DFT results

Formula, Case, Functional, Remark, Result
hydrogenated a-Si containing 10 atomic percent hydrogen (represented by H₁₂Si₁₀₈), "one H2O molecule, at one cell's bottleneck, in a ring of 16 Si atoms, centred 1.42 Å from the nearest atom of the undisturbed glass, closest contact H to H 1.39 Å", r²SCAN on r²SCAN+rVV10 geometries, "not checked against measurements; a learned potential made the glass; for the intact gas, which may also react with the glass; one of the path's saddles is unconfirmed, so the barrier may be too low", "permeation activation energy EP (maximum along the most favorable pathway through the glass, measured from the free gas) 1.19 eV; overall diffusion barrier along the optimal minimum-energy path (MEP) through the glass, referenced to the lowest-energy site 1.31 eV"
amorphous phase of Ta₂O₅, "one N2 molecule, at one cell's bottleneck, in a ring of 5 Ta and 5 O atoms, centred 1.86 Å from the nearest atom of the undisturbed glass, closest contact N to O 2.59 Å", r²SCAN on r²SCAN+rVV10 geometries, not checked against measurements; a learned potential made the glass, "permeation activation energy EP (maximum along the most favorable pathway through the glass, measured from the free gas) 1.63 eV; overall diffusion barrier along the optimal minimum-energy path (MEP) through the glass, referenced to the lowest-energy site 1.40 eV"
amorphous phase of TiO₂, "one H2O molecule, at one cell's bottleneck, centred 2.04 Å from the nearest atom of the undisturbed glass, closest contact H to O 1.59 Å", r²SCAN+rVV10, "not checked against measurements; a learned potential made the glass; for the intact gas, which may also react with the glass; the gas only turns or shifts at the saddle; a lower path may be missing", "permeation activation energy EP (maximum along the most favorable pathway through the glass, measured from the free gas) 1.40 eV; overall diffusion barrier along the optimal minimum-energy path (MEP) through the glass, referenced to the lowest-energy site 1.98 eV; permeation-barrier zero-point correction ΔE_ZPE 0.12 eV"
porous OSG (SiCOH) with CH3/Si = 2/3 (Si₂₇C₁₈O₄₅H₅₄ cell), "one CH4 molecule, at one cell's bottleneck, centred 2.66 Å from the nearest atom of the undisturbed glass, closest contact H to H 2.25 Å", rev-vdW-DF2 on r²SCAN+rVV10 geometries, "not checked against measurements; the glass is a bond-switching model; one of the path's saddles is unconfirmed, so the barrier may be too low", "permeation activation energy EP (maximum along the most favorable pathway through the glass, measured from the free gas) -0.15 eV; overall diffusion barrier along the optimal minimum-energy path (MEP) through the glass, referenced to the lowest-energy site 0.11 eV"
Si₃₀B₈O₇₂ glass (a borosilicate with cation ratio B:Si = 4:15), "one H2 molecule, at one cell's bottleneck, in a ring of 6 Si, 2 B and 8 O atoms, centred 2.05 Å from the nearest atom of the undisturbed glass, closest contact H to O 2.11 Å", r²SCAN+rVV10, not checked against measurements; the glass is a bond-switching model, "permeation activation energy EP (maximum along the most favorable pathway through the glass, measured from the free gas) 0.41 eV; overall diffusion barrier along the optimal minimum-energy path (MEP) through the glass, referenced to the lowest-energy site 0.52 eV; permeation-barrier zero-point correction ΔE_ZPE 0.11 eV"
"SiO₂ (amorphous, low density)", one Kr atom, r²SCAN+rVV10, not checked against measurements; the glass is a bond-switching model, "activation energy for permeation, from the gas phase to the top of the easiest path through the glass (median of 5 cells) 0.12 eV; activation energy for permeation with ZPE correction (peak of the most favourable route through the glass, measured from the free gas, median across 5 cells) 0.14 eV; energy barrier for diffusion along the easiest path through the glass (highest point minus lowest-energy site, median of 5 supercells) 0.45 eV; diffusion barrier including zero-point energy, from the lowest-energy site to the top of the easiest path through the glass (median over 5 cells) 0.46 eV"
"amorphous Si₃₆N₂₂C₂₈H₅₄ (SiCN:H, [H] = 39 at.%)", "one Xe atom, at one cell's bottleneck, centred 1.57 Å from the nearest atom of the undisturbed glass, closest contact Xe to H 2.81 Å", r²SCAN+rVV10, not checked against measurements; the glass is a bond-switching model, "permeation activation energy EP (maximum along the most favorable pathway through the glass, measured from the free gas) 0.50 eV; overall diffusion barrier along the optimal minimum-energy path (MEP) through the glass, referenced to the lowest-energy site 0.85 eV; permeation-barrier zero-point correction ΔE_ZPE 0.01 eV"
non-crystalline SiC hydrogenated to 42 at.% H (cell formula Si₄₀C₄₄H₆₀), "one Xe atom, at one cell's bottleneck, in a ring of 10 Si and 10 C atoms, centred 1.31 Å from the nearest atom of the undisturbed glass, closest contact Xe to H 2.27 Å", rev-vdW-DF2 on r²SCAN+rVV10 geometries, not checked against measurements; the glass is a bond-switching model, "permeation activation energy EP (maximum along the most favorable pathway through the glass, measured from the free gas) 3.58 eV; overall diffusion barrier along the optimal minimum-energy path (MEP) through the glass, referenced to the lowest-energy site 3.97 eV"
organosilicate glass (SiCOH) with 25% of its bridges as Si-CH₂-Si (Si₃₂C₁₆O₄₈H₃₂ model), "one H2 molecule, at one cell's bottleneck, in a ring of 8 Si, 2 C and 6 O atoms, centred 1.54 Å from the nearest atom of the undisturbed glass, closest contact H to H 2.17 Å", r²SCAN on r²SCAN+rVV10 geometries, "not checked against measurements; the glass is a bond-switching model; the top is approximate, as no saddle converged", "permeation activation energy EP (maximum along the most favorable pathway through the glass, measured from the free gas) 0.33 eV; overall diffusion barrier along the optimal minimum-energy path (MEP) through the glass, referenced to the lowest-energy site 0.37 eV"
amorphous phase of ZrO₂, "one Ar atom, at one cell's bottleneck, in a ring of 5 Zr and 5 O atoms, centred 1.74 Å from the nearest atom of the undisturbed glass, closest contact Ar to O 2.36 Å", rev-vdW-DF2 on r²SCAN+rVV10 geometries, not checked against measurements; a learned potential made the glass; bonds of the glass change; a lower path may be missing, "permeation activation energy EP (maximum along the most favorable pathway through the glass, measured from the free gas) 5.85 eV; overall diffusion barrier along the optimal minimum-energy path (MEP) through the glass, referenced to the lowest-energy site 4.50 eV"
amorphous phase of AlN, "one Kr atom, at one cell's bottleneck, in a ring of 5 Al and 5 N atoms, centred 1.48 Å from the nearest atom of the undisturbed glass, closest contact Kr to Al 2.50 Å", r²SCAN on r²SCAN+rVV10 geometries, not checked against measurements; a learned potential made the glass; bonds of the glass change; a lower path may be missing, "permeation activation energy EP (maximum along the most favorable pathway through the glass, measured from the free gas) 8.92 eV; overall diffusion barrier along the optimal minimum-energy path (MEP) through the glass, referenced to the lowest-energy site 6.05 eV"
BPSG with an atomic ratio B:P:Si = 3:2:14 (modeled as Si₂₈B₆P₄O₇₅), "one NH3 molecule, at one cell's bottleneck, in a ring of 8 Si, 1 B, 2 P and 11 O atoms, centred 2.25 Å from the nearest atom of the undisturbed glass, closest contact H to O 2.10 Å", PBE0-D3(BJ) on r²SCAN+rVV10 geometries, not checked against measurements; the glass is a bond-switching model; the barrier is only a lower bound for its path; a lower path may be missing, "permeation activation energy EP (maximum along the most favorable pathway through the glass, measured from the free gas) 0.16 eV; overall diffusion barrier along the optimal minimum-energy path (MEP) through the glass, referenced to the lowest-energy site 1.67 eV"
organosilicate glass (SiCOH) with one methyl group to three Si (modelled as Si30C10O55H30), "one NO molecule, at one cell's bottleneck, centred 1.66 Å from the nearest atom of the undisturbed glass, closest contact N to H 2.18 Å", rev-vdW-DF2 on r²SCAN+rVV10 geometries, "not checked against measurements; the glass is a bond-switching model; the search can miss sites where the gas takes an electron or reacts; the barrier is only a lower bound for its path; the top is approximate, as no saddle converged", "permeation activation energy EP (maximum along the most favorable pathway through the glass, measured from the free gas) 0.38 eV; overall diffusion barrier along the optimal minimum-energy path (MEP) through the glass, referenced to the lowest-energy site 0.64 eV"
"amorphous Si₄₆N₃₂C₂₆H₂₈ (SiCN:H, [H] = 21 at.%)", "one Ne atom, at one cell's bottleneck, in a ring of 6 Si, 3 C and 3 N atoms, centred 0.69 Å from the nearest atom of the undisturbed glass, closest contact Ne to H 2.15 Å", r²SCAN+rVV10, not checked against measurements; the glass is a bond-switching model; bonds of the glass change, "permeation activation energy EP (maximum along the most favorable pathway through the glass, measured from the free gas) 1.73 eV; permeation-barrier zero-point correction ΔE_ZPE 0.04 eV"
amorphous phase of HfSiO₄, "one Kr atom, at one cell's bottleneck, in a ring of 4 Hf, 2 Si and 6 O atoms, centred 2.04 Å from the nearest atom of the undisturbed glass, closest contact Kr to O 2.67 Å", rev-vdW-DF2 on r²SCAN+rVV10 geometries, "not checked against measurements; a learned potential made the glass; the top is approximate, as no saddle converged", "permeation activation energy EP (maximum along the most favorable pathway through the glass, measured from the free gas) 2.06 eV; overall diffusion barrier along the optimal minimum-energy path (MEP) through the glass, referenced to the lowest-energy site 2.40 eV"
a-SiOCN containing 11 at.% H (Si₄₀O₄₀N₁₈C₁₀H₁₄ cell), "one Ar atom, at one cell's bottleneck, in a ring of 11 Si, 2 C, 2 N and 7 O atoms, centred 2.28 Å from the nearest atom of the undisturbed glass, closest contact Ar to H 2.42 Å", r²SCAN on r²SCAN+rVV10 geometries, not checked against measurements; the glass is a bond-switching model, "permeation activation energy EP (maximum along the most favorable pathway through the glass, measured from the free gas) 0.48 eV; overall diffusion barrier along the optimal minimum-energy path (MEP) through the glass, referenced to the lowest-energy site 0.57 eV"
a-SiN:H with 20 at.% H (Si₄₄N₆₂H₂₆ model), "one Xe atom, at one cell's bottleneck, in a ring of 9 Si and 9 N atoms, centred 1.68 Å from the nearest atom of the undisturbed glass, closest contact Xe to H 2.42 Å", r²SCAN+rVV10, not checked against measurements; the glass is a bond-switching model, "permeation activation energy EP (maximum along the most favorable pathway through the glass, measured from the free gas) 3.21 eV; overall diffusion barrier along the optimal minimum-energy path (MEP) through the glass, referenced to the lowest-energy site 3.71 eV; permeation-barrier zero-point correction ΔE_ZPE 0.02 eV"
amorphous phase of Si₄O₅N₂, "one HCl molecule, at one cell's bottleneck, in a ring of 6 Si, 1 N and 5 O atoms, centred 1.93 Å from the nearest atom of the undisturbed glass, closest contact H to O 2.25 Å", rev-vdW-DF2 on r²SCAN+rVV10 geometries, "not checked against measurements; a learned potential made the glass; for the intact gas, which may also react with the glass", "permeation activation energy EP (maximum along the most favorable pathway through the glass, measured from the free gas) 2.27 eV; overall diffusion barrier along the optimal minimum-energy path (MEP) through the glass, referenced to the lowest-energy site 2.71 eV"
amorphous silicon oxycarbide with 9% C and no H (modelled as Si42C10O64), "one H2O molecule, at one cell's bottleneck, in a ring of 7 Si and 7 O atoms, centred 2.28 Å from the nearest atom of the undisturbed glass, closest contact H to O 1.88 Å", PBE0-D3(BJ) on r²SCAN+rVV10 geometries, "not checked against measurements; the glass is a bond-switching model; for the intact gas, which may also react with the glass", "permeation activation energy EP (maximum along the most favorable pathway through the glass, measured from the free gas) 0.19 eV; overall diffusion barrier along the optimal minimum-energy path (MEP) through the glass, referenced to the lowest-energy site 1.00 eV"
amorphous Si2N2O, "one H2 molecule, at one cell's bottleneck, in a ring of 5 Si and 5 N atoms, centred 2.09 Å from the nearest atom of the undisturbed glass, closest contact H to O 2.21 Å", r²SCAN on r²SCAN+rVV10 geometries, not checked against measurements; a learned potential made the glass, "permeation activation energy EP (maximum along the most favorable pathway through the glass, measured from the free gas) 1.25 eV; overall diffusion barrier along the optimal minimum-energy path (MEP) through the glass, referenced to the lowest-energy site 1.13 eV"
amorphous phase of Si₃N₄, "one Ar atom, at one cell's bottleneck, in a ring of 7 Si and 7 N atoms, centred 1.15 Å from the nearest atom of the undisturbed glass, closest contact Ar to N 2.51 Å", r²SCAN on r²SCAN+rVV10 geometries, not checked against measurements; a learned potential made the glass; bonds of the glass change; a lower path may be missing, "permeation activation energy EP (maximum along the most favorable pathway through the glass, measured from the free gas) 7.55 eV; overall diffusion barrier along the optimal minimum-energy path (MEP) through the glass, referenced to the lowest-energy site 6.10 eV"
"a-C:H (36 at.% H, C₉₆H₅₄)", "one Kr atom, at one cell's bottleneck, in a ring of 24 C atoms, centred 1.75 Å from the nearest atom of the undisturbed glass, closest contact Kr to H 2.17 Å", rev-vdW-DF2 on r²SCAN+rVV10 geometries, not checked against measurements; the glass is a bond-switching model, "permeation activation energy EP (maximum along the most favorable pathway through the glass, measured from the free gas) 2.30 eV; overall diffusion barrier along the optimal minimum-energy path (MEP) through the glass, referenced to the lowest-energy site 2.56 eV"
a-SiBCN containing 8 at.% H (Si₂₈B₂₄N₅₄C₈H₁₀ cell), "one Ar atom, at one cell's bottleneck, in a ring of 5 Si, 4 B, 1 C and 8 N atoms, centred 1.71 Å from the nearest atom of the undisturbed glass, closest contact Ar to H 1.91 Å", rev-vdW-DF2 on r²SCAN+rVV10 geometries, not checked against measurements; the glass is a bond-switching model, "permeation activation energy EP (maximum along the most favorable pathway through the glass, measured from the free gas) 0.80 eV; overall diffusion barrier along the optimal minimum-energy path (MEP) through the glass, referenced to the lowest-energy site 1.07 eV"
amorphous phase of InGaZnO₄, "one H2 molecule, at one cell's bottleneck, in a ring of 2 Ga, 1 In, 2 Zn and 5 O atoms, centred 1.55 Å from the nearest atom of the undisturbed glass, closest contact H to O 1.86 Å", rev-vdW-DF2 on r²SCAN+rVV10 geometries, "not checked against measurements; a learned potential made the glass; bonds of the glass change; for the intact gas, which may also react with the glass", "permeation activation energy EP (maximum along the most favorable pathway through the glass, measured from the free gas) 1.76 eV"